Simulation summary

When a neutral lithium interstitial defect in K5Te3 in I4/m (supercell size: 32 atoms) is calculated with PBE+D3(BJ), the calculated E_gap (HOMO-LUMO) is 0.000 eV.

We ran SevenNet-l3i5 (machine-learned potential) on the (010) surface of TiIrO4 in Cmmm (13.1 Å film) and found that its E_surf is 0.7 J/m^2.